Calculated properties

* Ca₃Sc₂O₆ [I4/mmm, No. 139]: PBEsol hole mass (harmonic mean over directions) 1.210 m_e
* ZrHf2SSe5 [P3m1]: PBEsol hole mass (harmonic mean over directions) 0.235 m_e